Computed values

When the reaction [C5H7O2]* + MoOF4 → F* + [C5H7O2]MoOF3 at a full inhibitor layer of acetylacetone (enol) (bound by Hacac + NH2* → C5H7O2* + NH3; 3.4 per nm²) on a-Si$_3$N$_4$ with 4.3 NH$_2$/nm² and 4.3 NH/nm² (1.16 nm² cell, gas at 10 Pa) is calculated with transition-state theory on rev-vdW-DF2//r²SCAN+rVV10 (remark: not checked against measurements; its edge-sharing tetrahedra may be unusually reactive; one patch of a glass that a learned potential made; the slab has a lower form; with estimated vibrations), the log10 of the net turnover frequency in s⁻¹ at 250 °C, neglecting competing reactions is -20.2, the log10 of the net turnover frequency in s⁻¹ at 400 °C, neglecting competing reactions is -15.4 and the log10 of the net turnover frequency in s⁻¹ at 550 °C, neglecting competing reactions is -12.4.
We ran r2SCAN on a Zn atom (bonded to 4 O; 3.57 Å from the defect) at interstitial H (charge -1; as H on metal; nearest metals In at 1.7 Å, In at 2.4 Å, In at 3.1 Å, Zn at 3.3 Å and Zn at 3.6 Å) in amorphous InGaZnO_x (In/Ga/Zn molar ratio 4/2/3) (remark: such values missed their lab check; a learned potential made the glass; usually not the lowest form at this charge) and found that its ⁶⁷Zn quadrupolar coupling constant C_Q is -19.5 MHz and its electric field gradient asymmetry parameter is 0.69.
We ran ωB97M-V/SMD//B3LYP-D4 with 12 explicit outer waters on the uptake of one H$_2$O molecule by [Si(C$_2$H$_3$O$_2$)(OH)$_3$](aq) yielding [Si(C$_2$H$_3$O$_2$)(OH)$_4$]⁻(aq) plus H⁺(aq) (ligand, in any protonation state: acetate) (remark: this method missed its lab check; the method's mean absolute error on like measurements is 1.6 log units) and found that its negative base-10 logarithm of the acid dissociation constant at 25 °C is 7.3 and its standard Gibbs energy of reaction (Δ$_r$G°) at 25 °C is 41.7 kJ/mol.
When Os2Al3-type Ru2Al3(110) roughened by a half-monolayer strip of its own atoms between two straight steps (steps about 14.3 Å apart, 124 Å² surface cell) is calculated with r²SCAN + Boltzmann transport (remark: this method missed its lab check on pure metals), the diffuse scattering fraction 1 - p (0 for specular scattering) is 0.810, the thickness-normalized surface resistivity contribution, Δρ·t per surface, thick film, current-direction average is 41.30 μΩ cm nm, the thick-film resistivity increase times thickness per surface for current along [1$\bar{1}$0], parallel to the steps is 17.53 μΩ cm nm and the per-surface coefficient of the 1/thickness term in thick-film resistivity along [001], across the steps is 65.04 μΩ cm nm.
When the gas-phase dissociative ionization e⁻ + ZrCl3(NEt2) → ZrCl3 + NEt2⁺ (rearranged) + 2 e⁻ is calculated with ωB97M-V//ωB97X-D3(BJ) (remark: not checked against measurements), the 0 K thermochemical limit for the reaction is 8.93 eV.
We ran HSE06 on r²SCAN geometries on a Zn atom (bonded to 4 O; 3.37 Å from the defect) at an O vacancy holding one H (charge +1; as H on metal; the missing O was bonded to 1 In, 1 Ga and 1 Zn; nearest metals Ga at 1.8 Å, In at 2.1 Å, Zn at 2.5 Å, Ga at 2.8 Å and Zn at 3.4 Å) in amorphous InGaZnO_x (In/Ga/Zn molar ratio 1/2/1) (remark: such values missed their lab check; a learned potential made the glass) and found that its ⁶⁷Zn quadrupolar coupling constant C_Q is -22.7 MHz.
When the gas-phase dissociation Ru(CO)4(CNMe)⁺ → Ru(CO)3(CNMe) + CO⁺ (CNMe: methyl isocyanide) is calculated with ωB97M-V//ωB97X-D3(BJ) (remark: not checked against measurements), the reaction energy for dissociation at 0 K is 8.87 eV.
We ran r²SCAN+rVV10 on the reaction Ga(CH3)3(g) + H* → Ga(CH3)2* + CH4(g) (exchange with a surface group; the molecule's C atom bonds to the surface group's H atom, and the rest of the molecule stays on the surface) at a surface Al atom on H-terminated AlN(0001) (H on three top atoms in four, 1.00 nm² cell) (remark: other bonds change too) and found that its q$_B$(reacting Al, TS) is 2.16 e, its q$_B$(reacting H, TS) is -0.23 e, its q$_B$(reacting Ga, TS) is 1.36 e and its q$_B$(reacting C, TS) is -0.37 e.
We ran scalar-relativistic PBE0 on the isolated neutral Ne–Tl diatomic system (lowest electronic state found, classical scattering by the repulsive part of the potential, by centre-of-mass energy) (remark: not checked against measurements) and found that its cross section for momentum transfer at an energy of 100 eV is 3.76 Å², its cross section for momentum transfer at an energy of 300 eV is 2.24 Å², its cross section for momentum transfer at an energy of 1000 eV is 1.15 Å² and its cross section for momentum transfer at an energy of 3000 eV is 0.565 Å².
We ran HSE06 on r²SCAN geometries on an O atom (bonded to 1 In and 3 Zn; 3.34 Å from the defect) at an O vacancy holding one H (charge -1; as H on metal; the missing O was bonded to 3 In and 1 Zn; nearest metals Zn at 1.8 Å, In at 1.8 Å, In at 2.2 Å, Zn at 2.9 Å and In at 3.2 Å) in a-InZnO (In:Zn = 2:1) (remark: such values missed their lab check; a learned potential made the glass; it may ionize in a larger cell; metals trap two of the electrons, and in HSE06 such forms are almost never as stable as charge +1) and found that its electric quadrupole coupling constant C_Q of the O-17 nucleus is 1.51 MHz.
When In-site Ca in c-In$_2$O$_3$ (C2-symmetric In site, charge -1, no free-carrier scattering, 1e20 defects/cm³) is calculated with PBEsol (partly with r²SCAN force constants) + T-matrix and Boltzmann transport (remark: the same calculation in r2SCAN missed its lab check on dopants that give free carriers), the LTC at 300 K with the defect modelled solely by its mass difference ΔM is 12.4 W/(m·K).
When subsurface interstitial O under the Si-terminated MnP-type RhSi(011) surface (axes b < a < c, 1.3 O atoms/nm², most stable site 2.15 to 4.3 Å deep) is calculated with r²SCAN+rVV10 on rescaled rev-vdW-DF2 geometries (remark: the same calculation in rev-vdW-DF2 missed its lab check on pure metals; a whole plane shifted sideways, so it may depend on the slab's size), the ΔE$_{abs}$ of O vs. gas-phase H$_2$O − H$_2$ (negative = exothermic) is 2.22 eV and the energy referenced to oxygen adsorbed on the surface is 2.10 eV.
When an O atom (bonded to 2 In, 1 Ga and 1 Zn; 3.30 Å from the defect) at an O vacancy (charge 0; the missing O was bonded to 2 In, 1 Ga and 1 Zn; nearest metals In at 1.9 Å, In at 2.2 Å, Ga at 2.4 Å, Zn at 3.0 Å and Zn at 3.4 Å) in amorphous InGaZnO_x (In/Ga/Zn molar ratio 2/1/3) is calculated with HSE06 on r²SCAN geometries (remark: such values missed their lab check; a learned potential made the glass; includes a lasting rearrangement of the glass), the electric quadrupole coupling constant C_Q of the O-17 nucleus is 1.15 MHz.
When the reaction HfCp(NMe2)3 → C11H22HfN3* + H* (by C-H scission; HfCp(NMe2)3 = (cyclopentadienyl)tris(dimethylamido)hafnium) on bare Cu(111) (0.88 nm² cell) is calculated with optB88-vdW//r²SCAN+rVV10 (remark: r2SCAN+rVV10 missed its lab check on barriers; crowded by its periodic images), the activation barrier from the adsorbed state is 0.47 eV.
When the gas-phase abstraction Pt(acac)2 + H → Pt(CH3C(O)CHC(CH2)O)(acac) + H2 (acac: acetylacetonate) is calculated with transition-state theory with Eckart tunneling on PW6B95-D3(BJ)//ωB97X-D3(BJ) (remark: not checked against measurements), the log10 k at 100 °C (high-pressure limit, k in cm³ molecule⁻¹ s⁻¹) is -12.8, the log10 k at 200 °C (high-pressure limit, k in cm³ molecule⁻¹ s⁻¹) is -12.3, the log10 k at 300 °C (high-pressure limit, k in cm³ molecule⁻¹ s⁻¹) is -11.9 and the log10 k at 400 °C (high-pressure limit, k in cm³ molecule⁻¹ s⁻¹) is -11.6.
We ran PBEsol on perovskite SrHfO$_3$ with 2 Ta substituting for Hf and 1 Sr vacancy per 8 formula units (lowest arrangement found, stress-free, space group P1, pseudocubic axes a ≤ b ≤ c) (remark: not checked against measurements) and found that its lattice parameter along the a axis is 4.035 Å, its b is 4.043 Å, its cell parameter along the c axis is 4.055 Å, its cell volume per formula unit is 66.15 Å3, its mean octahedron–anion–octahedron bond angle is 160.0 deg and its maximum deviation of the cell angles from 90° is 0.2 deg.
When the reaction C4H9O2* + H2O → C4H10O2 + OH* at a full inhibitor layer of butanal (bound by butanal + H* → C4H9O*; 3.0 per nm²) on hydroxylated m-ZrO$_2$($\bar{1}$11) with 4.5 × 10¹⁴ bridging OH/cm² (1.33 nm² cell, gas at 10 Pa) is calculated with transition-state theory on r²SCAN+rVV10 (remark: this method missed its lab check on layers' densities and losses; a higher saddle may lie on the way), the Arrhenius activation energy of the reaction from the adsorbed state at 250 °C is 1.25 eV, the log10 of the prefactor of the reaction from the adsorbed state in s⁻¹ at 250 °C is 12.4, the log k (base 10, k in s⁻¹) for the surface reaction from the adsorbed state at 250 °C is 0.4, the log10 of the backward rate constant (s⁻¹) at 250 °C is 11.3 and the lg of the reactive collision probability at the surface at 250 °C is -11.2.
We ran PBE0-D3(BJ) on the gas-phase reaction SiH3(NiPr2) + NH3 → SiH2(NH2)(NiPr2) + H2 and found that its imaginary frequency of the transition state (absolute value) is 1347 cm⁻¹, its internuclear distance of the partially broken N-H bond in the activated complex is 1.209 Å, its internuclear distance of the partially broken Si-H bond in the activated complex is 1.894 Å, its interatomic distance of the forming hydrogen-hydrogen bond in the transition structure is 1.131 Å and its interatomic distance between silicon and nitrogen in the transition state, for the bond that forms is 1.885 Å.
When gaseous HNsBu2 (name: di-sec-butylamine) is calculated with r²SCAN-D4//ωB97X-D3(BJ), the IE_ad is 7.32 eV.
When the reaction between adsorbed Ru(acac)2 and one oxygen adatom on Ru(0001) yielding surface-bound Ru(CH$_3$C(O)CHC(CH$_2$)O)(acac) and OH species (acac: acetylacetonate) is calculated with r²SCAN+rVV10//rev-vdW-DF2 (remark: this method puts whole depositions too far uphill), the ΔE$_{rxn}$ (species adsorbed separately) is 0.00 eV.
We ran rev-vdW-DF2 on Mo(N(CH3)2)4 adsorbed on Mo(110) precovered with 1.7 N(CH3)2 per nm² (1.75 nm² cell) and found that its net atoms-in-molecules (AIM) charge of the adsorbate is -1.02 e, its change in work function due to adsorption is -0.66 eV and its highest harmonic vibrational frequency of the adsorbate is 3098 cm⁻¹.
When oxygen interstitial near the heterointerface of an amorphous HfO$_2$ film on amorphous In$_3$GaZn$_2$O$_8$ (5.9 Å into the amorphous HfO2 from interface 1, bonded to 2 Hf + 1 O at charge +2, bonded to 3 Hf at charge -2) is calculated with TASK (remark: one site in one model; a metastable level in HSE06; the glass itself may hold the carrier; the same calculation in HSE06 missed its lab check), the defect level (0/-1) above E$_V$ of a-In$_3$GaZn$_2$O$_8$ is 0.72 eV.
When breithauptite (NiSb) is calculated with PBEsol (remark: not checked against measurements), the G/A (ballistic) across (0001) is 0.810 ×10¹⁵ S/m², the G/A (ballistic) across (10$\bar{1}$0) is 0.800 ×10¹⁵ S/m², the G/A (ballistic) across (11$\bar{2}$0) is 0.805 ×10¹⁵ S/m², the G/A (ballistic) across (10$\bar{1}$1) is 0.776 ×10¹⁵ S/m² and the orientation-averaged ballistic conductance per unit area is 0.782 ×10¹⁵ S/m².
We ran B3LYP-D4/C-PCM on the first transition state in the aqueous cleavage of the Si-N bond of Si(NHSiH3)2F-NHSiH3 (a cluster model of silicon nitride) by NH2OH (by its O) (3 further explicit waters, etchant at 1 mol/L, associative path; at this point: Si-O forms) and found that its distance between the central Si and the leaving N is 1.709 Å, its absolute value of the imaginary frequency is 61 cm⁻¹, its length of the forming Si–O bond is 2.618 Å and its ∠(incoming group···central atom–leaving group) is 78 deg.
We ran ωB97M-V//ωB97X-D3(BJ) on NbCl⁺ formation from gaseous NbCl$_2$⁺ by neutral loss of Cl (remark: not checked against measurements) and found that its reaction energy for dissociation at 0 K is 4.15 eV.
We ran HSE06 on r²SCAN+rVV10 geometries on Mg-substituted Pbca HfO$_2$ (antipolar orthorhombic), Mg/(all cations) = 3.12%, compensating O vacancy site fraction = 1.56% (clamped to the polar phase's (001) plane at -1% biaxial strain, in its own lowest orientation, one quasi-random Hf31MgO63 cell) (remark: not checked against measurements) and found that its calculated band gap (counting any defect levels) is 5.47 eV.
When the Σ29 (520)[001] symmetric tilt grain boundary in CsCl-type RuAl is calculated with r²SCAN + Landauer transport (remark: this method missed its lab check on pure metals' clean boundaries; a lower structure may exist), the specific resistance, ↑ spin channel only is 4.77 fΩ m² and the spin-resolved specific resistance (spin down) is 4.76 fΩ m².
We ran G₀W₀@r²SCAN + r²SCAN relaxation energies on Zr on C's site in 4H-SiC (P63mc) (on the 2a site with 4 Si neighbours at a mean 1.89 Å) (remark: less sure for a partly filled d or f shell; a charge may not be stable; an unsure finite-size correction; the host's gap may be too narrow; not converged with the cell's size; not checked against measurements) and found that its (4+/3+) defect level above the top of the valence band is 0.31 eV.
We ran PBEsol on Be-site Si in bromellite (BeO) (neutral) and found that its Si-O bond length (2 nearest O atoms) is 1.75 Å, its Si–O distance (3rd nearest O atom) is 1.78 Å and its interatomic distance r(Si–O) to the 4th closest O atom is 1.87 Å.
When N on O's site next to interstitial H in anatase TiO2 (I41/amd) (charge 0, atom: Ti with 5 O at 1.89 to 2.01 Å, 1 N at 2.00 Å and 1 H at 2.38 Å, 2.0 Å from the defect) is calculated with PBEsol ΔSCF on r²SCAN geometries (remark: such values missed their lab check, which had only other elements), the Ti 2p BE shift vs. pristine crystal is -0.30 eV.
When the reaction Si2H6* + Cl* → SiH3SiH2* + HCl* on Mo/Si-terminated tetragonal MoSi2(110) is calculated with rev-vdW-DF2, the silicon-hydrogen distance in the activated complex (bond being broken) is 2.56 Å, the H-Cl separation at the saddle point for the nascent bond is 1.33 Å, the TS imaginary mode frequency with a frozen slab (absolute value) is 62 cm⁻¹, the net charge on the adsorbate at the saddle point (Bader partitioning) is -0.49 e and the zero-point energy correction to the forward activation energy is -0.05 eV.
We ran scalar-relativistic LDA on the isolated neutral Ru–Te diatomic system (lowest electronic state found, head-on collision, by centre-of-mass energy) (remark: not checked against measurements) and found that its r$_{min}$ at 1 eV is 1.843 Å, its r$_{min}$ at 3 eV is 1.782 Å, its r$_{min}$ at 10 eV is 1.651 Å, its r$_{min}$ at 30 eV is 1.467 Å, its r$_{min}$ at 100 eV is 1.214 Å and its r$_{min}$ at 300 eV is 0.963 Å.